With GGA-PBEsol, we obtain for lanthanum dititanate pyrochlore (biaxial ε∥ = +3%, (110) plane) a calculated VBM–CBM gap of 2.69 eV. In the lab, unstrained La2Ti2O7 (monoclinic perovskite, P21) shows a band gap of 3.8 eV.